## ordered MoS₀.₅SeTe₀.₅ [No. 6]
HISS results
calculated smallest direct gap: 1.857 eV

## nine-layer rhombohedral barium ruthenate, uniaxial [112̄0] strain of -3.6%
optB88-vdW results
remark: doubtful: the average over energy may be far from the value at the Fermi level itself, and can even change the other way
electronic DOS in a window of about ±0.4 eV centered on the Fermi energy: 0.614 states/eV per atom